At the r2SCAN+rVV10 level, Mn₂CP₂O₂ in C2/m shows a DOS near E_F (about ±0.4 eV) of 0.317 states/eV per atom and a maximum site-projected spin moment of 3.695 μB. According to GGA-PBEsol, AgCu₅ in R32 has a V/N of 12.3 Å3/atom.